Calculated properties

[r²SCAN] tetragonal lithium barium telluride (Li2BaTe2) in I4/mmm, (103) face: IP = 4.53 eV
[r²SCAN] rhombohedral zinc indium oxide (Zn2In2O5) in R3m, (11-20) face: IP = 5.86 eV
[r2SCAN+rVV10] BiGe3Te6 in P-1, (001) surface: IP = 5.04 eV
[r2SCAN+rVV10] aragonite CaCO3 in Pnma, (210) surface: IP = 5.89 eV
[r2SCAN+rVV10] orthorhombic potassium telluride (K2Te3) in Pnma, (011) face: IP = 3.89 eV
[r²SCAN] ZnSnSb2 in I-42d, (110) surface: IP = 4.69 eV
[r²SCAN] triclinic gadolinium manganese aluminum oxide (Gd8MnAl7O24) in P-1, (02-3) face: IP = 5.50 eV
[r2SCAN+rVV10] orthorhombic Bi2SeS2(100) slab in Pnma: IP = 5.61 eV